Computed values

Q: What does r2SCAN+rVV10 give for C7H16NPSi in P21/m?
A: The m*<sub>DOS</sub> (electrons) is 6.7 m_0, the effective conduction band density of states (300 K) is 4.4e+20 cm^-3, the energy separation to the next conduction band is 0.00 eV, the effective mass (holes) is 4.1 m_0, the DOS effective mass m*<sub>DOS</sub> (holes) is 4.4 m_0 and the N<sub>v</sub> at 300 K is 2.3e+20 cm^-3.

Q: What does r2SCAN+rVV10 give for K<sub>3</sub>NbS<sub>4</sub> in Pnma, #62?
A: The m*<sub>DOS</sub> (electrons) is 2.9 m_0, the effective conduction band density of states (300 K) is 1.2e+20 cm^-3, the energy separation to the next conduction band is 0.02 eV, the effective mass (holes) is 2.6 m_0, the DOS effective mass m*<sub>DOS</sub> (holes) is 2.4 m_0 and the N<sub>v</sub> at 300 K is 9.4e+19 cm^-3.